Calculated properties

crystal	symmetry	method	result
Ba$_4$InP$_4$	P4$_2$/nmc, No. 137	r²SCAN+rVV10	Ba 5d PDOS at E$_F$ (states/eV/Ba atom) 0.24; In 5s PDOS at E$_F$ (states/eV/In atom) 0.001; In 5p PDOS at E$_F$ (states/eV/In atom) 0.011; P 3p PDOS at E$_F$ (states/eV/P atom) 1.64
Pt$_2$SnSb	Pmma, No. 51	DFT (r2SCAN)	Pt 5d PDOS at E$_F$ (states/eV/Pt atom) 0.30; Sn 5s PDOS at E$_F$ (states/eV/Sn atom) 0.11; Sn 5p PDOS at E$_F$ (states/eV/Sn atom) 0.39; Sb 5s PDOS at E$_F$ (states/eV/Sb atom) 0.090; Sb 5p PDOS at E$_F$ (states/eV/Sb atom) 0.38
Ba$_2$FeCmO$_6$	Fm-3m, No. 225	r²SCAN+U	Ba 5d PDOS at E$_F$ (states/eV/Ba atom) 0.003; Fe 3d PDOS at E$_F$ (states/eV/Fe atom) 0.054; Cm 6d partial density of states at the Fermi level per eV per Cm atom 0.013; Cm 5f partial density of states at the Fermi level per eV per Cm atom 0.70; O 2p PDOS at E$_F$ (states/eV/O atom) 0.16
TiNi$_{12}$Ge$_3$	P4/mmm, No. 123	DFT (r2SCAN)	Ti 3d PDOS at E$_F$ (states/eV/Ti atom) 0.13; Ni 3d PDOS at E$_F$ (states/eV/Ni atom) 0.58; Ge 4s PDOS at E$_F$ (states/eV/Ge atom) 0.019; Ge 4p PDOS at E$_F$ (states/eV/Ge atom) 0.096
UBN	Cmcm, No. 63	DFT (r2SCAN)	U 6d PDOS at E$_F$ (states/eV/U atom) 0.082; U 5f PDOS at E$_F$ (states/eV/U atom) 0.72; B 2p PDOS at E$_F$ (states/eV/B atom) 0.020; N 2p PDOS at E$_F$ (states/eV/N atom) 0.012
Gd2Fe2I	P63/mmc	DFT (r2SCAN)	Gd 5d PDOS at E$_F$ (states/eV/Gd atom) 0.55; Gd 4f PDOS at E$_F$ (states/eV/Gd atom) 0.013; Fe 3d PDOS at E$_F$ (states/eV/Fe atom) 0.84; I 5p PDOS at E$_F$ (states/eV/I atom) 0.048
SrPd4Al8	I4/mmm	DFT (r2SCAN)	Sr 4d PDOS at E$_F$ (states/eV/Sr atom) 0.40; Pd 4d PDOS at E$_F$ (states/eV/Pd atom) 0.16; Al 3p PDOS at E$_F$ (states/eV/Al atom) 0.21
Zr$_5$TiN$_6$	C2/m, No. 12	DFT (r2SCAN)	Zr 4d PDOS at E$_F$ (states/eV/Zr atom) 0.47; Ti 3d PDOS at E$_F$ (states/eV/Ti atom) 1.16; N 2p PDOS at E$_F$ (states/eV/N atom) 0.11
YTiAl$_4$	F-43m, No. 216	DFT (r2SCAN)	Y 4d PDOS at E$_F$ (states/eV/Y atom) 0.52; Ti 3d PDOS at E$_F$ (states/eV/Ti atom) 0.66; Al 3p PDOS at E$_F$ (states/eV/Al atom) 0.16
Cu2GaS3	Imm2	DFT (r2SCAN)	Cu 3d PDOS at E$_F$ (states/eV/Cu atom) 0.67; Ga 4s PDOS at E$_F$ (states/eV/Ga atom) 0.010; Ga 4p PDOS at E$_F$ (states/eV/Ga atom) 0.036; S 3p PDOS at E$_F$ (states/eV/S atom) 0.51
Hf2TiNi2Pt2As4	Pm	DFT (r2SCAN)	Hf 5d PDOS at E$_F$ (states/eV/Hf atom) 0.28; Ti 3d PDOS at E$_F$ (states/eV/Ti atom) 0.64; Ni 3d PDOS at E$_F$ (states/eV/Ni atom) 0.34; Pt 5d PDOS at E$_F$ (states/eV/Pt atom) 0.12; As 4s PDOS at E$_F$ (states/eV/As atom) 0.011; As 4p PDOS at E$_F$ (states/eV/As atom) 0.11
FePd$_{15}$Cu$_4$	P4/mmm, No. 123	DFT (r2SCAN)	Fe 3d PDOS at E$_F$ (states/eV/Fe atom) 0.71; Pd 4d PDOS at E$_F$ (states/eV/Pd atom) 1.07; Cu 3d PDOS at E$_F$ (states/eV/Cu atom) 0.17
Fe2PtO6	Pnnm	r²SCAN+U	Fe 3d PDOS at E$_F$ (states/eV/Fe atom) 0.14; Pt 5d PDOS at E$_F$ (states/eV/Pt atom) 0.68; O 2p PDOS at E$_F$ (states/eV/O atom) 0.32
Co₂InSm	Pmma	DFT (r2SCAN)	Sm 5d PDOS at E$_F$ (states/eV/Sm atom) 0.69; Co 3d PDOS at E$_F$ (states/eV/Co atom) 0.66; In 5s PDOS at E$_F$ (states/eV/In atom) 0.023; In 5p PDOS at E$_F$ (states/eV/In atom) 0.30
Y$_5$Ir$_4$Zn	P4/mmm, No. 123	DFT (r2SCAN)	Y 4d PDOS at E$_F$ (states/eV/Y atom) 0.26; Ir 5d PDOS at E$_F$ (states/eV/Ir atom) 0.30; Zn 3d PDOS at E$_F$ (states/eV/Zn atom) 0.008
SrIrGe$_2$	Cmcm, No. 63	DFT (r2SCAN)	Sr 4d PDOS at E$_F$ (states/eV/Sr atom) 0.36; Ir 5d PDOS at E$_F$ (states/eV/Ir atom) 0.47; Ge 4s PDOS at E$_F$ (states/eV/Ge atom) 0.037; Ge 4p PDOS at E$_F$ (states/eV/Ge atom) 0.37